orthorhombic CuTlO (Cmcm, #63) by SevenNet-0 (machine-learned potential) (remark: doubtful: it relaxed to a cell whose proportions differ from the given one's by over 8%) → lowest zone-center optical phonon frequency (negative if imaginary) -89.77 1/cm
monoclinic CSi3O8 (C2/m, #12) by SevenNet-l3i5 (machine-learned potential) (remark: doubtful: it relaxed to a cell whose proportions differ from the given one's by over 8%) → lowest zone-center optical phonon frequency (negative if imaginary) -362.5 1/cm
cubic ordered K0.5Rb0.5Au (Fm-3m, #225), biaxial ε_∥ = -1.6%, (001) plane by MACE-MPA-0 (machine-learned potential) → lowest zone-center optical phonon frequency (negative if imaginary) 23.65 1/cm
trigonal WTi2CN2 (P3m1, #156) by PET-OMAD-S (machine-learned potential) → lowest zone-center optical phonon frequency (negative if imaginary) 119.7 1/cm
hexagonal gallium monoarsenide (GaAs) (P63mc, #186), keeping the InAs lattice by GFN1-xTB (tight binding) → lowest zone-center optical phonon frequency (negative if imaginary) 55.99 1/cm
trigonal Al3CuPt (P3m1, #156), biaxial ε_∥ = +1%, (0001) plane by EAM (force field) → lowest zone-center optical phonon frequency (negative if imaginary) 57.01 1/cm
orthorhombic Cd3Se2Te (Cmc21, #36), uniaxial strain ∥ [100]: -1.2% by PET-OMAD-S+D3(BJ) (machine-learned potential) → lowest zone-center optical phonon frequency (negative if imaginary) 25.50 1/cm
tetragonal ordered Hf0.5Zr0.5O2 (P-4m2, #115), biaxial ε_∥ = +3%, (100) plane by r2SCAN → lowest zone-center optical phonon frequency (negative if imaginary) -96.83 1/cm, direction-averaged optical dielectric constant 4.830, n_avg (long-wavelength limit, mean over directions) 2.198
monoclinic RbO3Cl (P21/m, #11), keeping the KO3Cl lattice by PBEsol → lowest zone-center optical phonon frequency (negative if imaginary) 39.22 1/cm, direction-averaged optical dielectric constant 2.445, n_avg (long-wavelength limit, mean over directions) 1.564; vs lab value: unstrained RbO3Cl (R3m): refractive index = 1.572 (at 589 nm, in the basal plane)
cubic ordered Mg0.75Zn0.25O (Pm-3m, #221), biaxially strained by +2% in the (001) plane, cell otherwise fixed by LDA (remark: doubtful) → lowest zone-center optical phonon frequency (negative if imaginary) 172.0 1/cm
monoclinic NbTaSe5 (Pm, #6) by SevenNet-0 (machine-learned potential) → lowest zone-center optical phonon frequency (negative if imaginary) -50.10 1/cm
orthorhombic TiNbHfN3 (Imm2, #44) by PET-OMat-S (machine-learned potential) → lowest zone-center optical phonon frequency (negative if imaginary) 112.9 1/cm